Task: estimate the DFT (PBEsol) result for the band of the scissor of NH2 bonded to Si (one mode per cell) at the reacting site after the step NH3(g) → NH2* + H* (at two bonded surface atoms (bare Si and bare Si)) on H-terminated Si(110) (apart from the reaction site) (A_cell = 1.3 nm²) (remark: the product may have lower forms).
Answer: band position (harmonic approximation) 1496 1/cm